Calculations on a neutral missing germanium atom in B20 cobalt monogermanide (P213) (32-atom supercell, Co-rich conditions) with PBE yield a defect formation energy of 1.18 eV. Calculations on a neutral missing sodium atom in rhombohedral ordered Na0.5Li0.5NbO3 (R3) (relative to the pure elements, supercell of 40 atoms) with PBE yield a defect formation energy of 4.38 eV.